Computed values

Within PBEsol ΔSCF on r2SCAN+rVV10 geometries, a surface Co atom (bonded to 9 Co, and to Al of the adsorbate; 0.2 Å below the adsorbate-free surface's top heavy atom) beside intact adsorbed AlCl3 on Co(0001) (clean surface) (surface concentration Γ = 1.19 nm⁻²) (remark: its lab check passed, but had no case like this; at best metastable, as a reacted form is lower; about the mean of a spin-split line) is found to have a core-level Co 2p3/2 binding-energy shift (relative to the substrate's own line) of -0.13 eV.